Simulation summary

When ordered Al0.25Ga0.75Te0.25Se0.25S0.5 (P1) (P1 order with 50% unlike pairs) is calculated with HSE12s, the theoretical band gap is 1.87 eV.
We ran HSE on cobalt phosphosulfide (Pca21) and found that its formation energy from the elements is -0.61 eV/atom.